First-principles data

formula & space group & case & functional & remark & result & expt. \\
\hline
triclinic Na$_{2}$Cu(C$_{3}$H$_{2}$O$_{3}$N$_{3}$)$_{4}$·6H$_{2}$O & P-1 & - & r²SCAN+rVV10 & - & incompressibility 25 GPa & - \\
rhombohedral Hf$_{2}$Nb$_{2}$C$_{3}$ & R-3m & - & r2SCAN & - & magnetic moment per atom 0.00 μB per atom & - \\
ZrSeS & P21/m & - & r²SCAN+rVV10 & - & shear elastic modulus 24 GPa; elastic modulus 58 GPa & - \\
cubic FeGa$_{4}$ & Im-3m & (321) facet & r2SCAN & - & E$_{surf}$ 1.03 J m-2 & - \\
monoclinic In$_{2}$Sn$_{3}$S$_{7}$ & P2$_{1}$/m & - & DD-r²SCANH with spin-orbit coupling & - & calculated electronic band gap 1.11 eV & - \\
trigonal CoCuSb$_{2}$ & P-3m1 & (01-12) facet & r2SCAN & - & work function φ 4.71 eV & - \\
orthorhombic ordered In$_{0.2}$Al$_{0.8}$Sb & Imm2 & (010) facet & r²SCAN+rVV10 & - & E$_{surf}$ 0.68 J m-2 & - \\
hexagonal SrPd$_{2}$In & P6$_{3}$/mmc & (10-12) facet & r2SCAN & - & work function φ 3.47 eV & - \\
rhombohedral ZrTi$_{2}$C$_{2}$ & R-3m & (01-18) facet & r2SCAN & - & E$_{surf}$ 1.86 J m-2 & - \\
orthorhombic Ra$_{3}$Sb$_{4}$ & Fdd2 & (100) facet & r²SCAN+rVV10 & - & VBM depth below vacuum 3.18 eV & - \\
triclinic Ga$_{15}$Sn$_{8}$IrO$_{32}$ & P1 & - & r2SCAN & - & E$_{form}$ -1.71 eV atom⁻¹ & - \\
tetragonal La$_{4}$BiS$_{3}$ & I4/mmm & - & r²SCAN+rVV10 & - & shear elastic modulus 38 GPa; elastic modulus 98 GPa & - \\
Na2Au & I4/mcm & - & r2SCAN & - & E$_{form}$ -0.29 eV atom⁻¹ & - \\
pyrochlore Bi2Sn2O7 & Fd-3m & (110) surface & HSE06, as a correction to r²SCAN+rVV10 & the crystal distorts in a learned potential & HSE06 ionisation potential (IP) 6.88 eV; E$_{vac}$ − E$_{C}$ (HSE06) 3.03 eV & - \\
hexagonal molybdenum dinitride & P-6m2 & S atom occupying a N lattice site & the study of a defect (r²SCAN, against HSE06's band edges) & - & E$_{form}$ (mid-gap Fermi level, growth conditions favoring the defect) 3.05 eV & - \\
Na2Mg(CO3)2 & R-3 & - & r2SCAN & - & mass density 2.79 g/cm^3; ΔE vs. competing phases -9 meV atom⁻¹; cohesive energy E$_{c}$ 5.31 eV atom⁻¹ & density = 2.73 g/cm³ (eitelite) \\
orthorhombic Mg$_{4}$Hg$_{11}$VS$_{16}$ & Fmm2 & (100) facet & r²SCAN+rVV10 & - & E$_{surf}$ 0.47 J m-2 & - \\
β-dimagnesium silicide & - & - & PBEsol & - & magnetic moment per atom 0.00 μB per atom & - \\
monoclinic HgCd$_{4}$Ga$_{2}$Se$_{8}$ & P2 & - & a fit to the RPA's screening (on r²SCAN's bands) & - & inverse screening radius 1.18 Å⁻¹ & - \\
Sr2Bi2Se5 & P-3m1 & - & HSE06+D3 & - & magnetic moment per atom 0.00 μB per atom & - \\
monoclinic CuV$_{2}$Te$_{4}$ & Pm & - & r²SCAN+rVV10 & - & magnetic moment per atom 0.52 μB per atom & - \\
Sr4Nb3O10 & I4/mmm & - & r²SCAN+rVV10 & - & incompressibility 168 GPa & - \\
monoclinic barium bromosilicate & C2/c & - & HSE06 & - & calculated smallest direct band-gap energy E$_{g}$,dir 5.79 eV & - \\
tetragonal Mn$_{3}$Ni$_{12}$Sb & P4/mmm & - & r2SCAN & - & E$_{form}$ -0.17 eV atom⁻¹ & - \\
MgCd2ZnTe4 & I-4 & - & r²SCAN+rVV10 & - & equilibrium crystal shape (ECS) elongation 1.001; flatness of the Wulff construction 1; fraction of the Wulff shape covered by the predominant {hkl} family 66 %; average surface energy of the equilibrium crystal shape 0.41 J m-2; formation energy at a particle size of 5 nm -0.531 eV atom⁻¹; equilibrium crystal shape (ECS) sphericity Ψ 0.90 & - \\
Ca2FeReO6 & P21/c & - & r2SCAN & - & equilibrium crystal shape (ECS) elongation 1.07; flatness of the Wulff construction 1.06; average surface energy of the equilibrium crystal shape 1.134 J m-2; formation energy at a particle size of 5 nm -2.320 eV atom⁻¹; equilibrium crystal shape (ECS) sphericity Ψ 0.94 & - \\
trigonal ordered AgGa$_{0.5}$Al$_{0.5}$O$_{2}$ & P-3m1 & - & r²SCAN+rVV10 & - & magnetic moment per atom 0.00 μB per atom & - \\
Li3Mn(IO3)6 & P-1 & - & r2SCAN & - & equilibrium crystal shape (ECS) elongation 1.07; flatness of the Wulff construction 1.11; fraction of the Wulff shape covered by the predominant {hkl} family 22 % & - \\
orthorhombic Sc$_{3}$Sb$_{2}$S & Immm & - & r2SCAN & - & mass density 4.97 g/cm^3; ΔE vs. competing phases 70 meV atom⁻¹; cohesive energy E$_{c}$ 4.75 eV atom⁻¹; DOS at E$_{F}$ 0.38 per eV per atom & - \\
orthorhombic tricobalt boride & Pnma & (011) facet & r2SCAN & - & work function φ 4.75 eV & - \\
cubic TaOs & Pm-3m & (110) facet & r2SCAN & - & E$_{surf}$ 1.97 J m-2 & - \\
cubic ordered InAs$_{0.75}$P$_{0.25}$ & P-43m & - & r²SCAN+rVV10 & - & E$_{form}$ -0.35 eV atom⁻¹ & - \\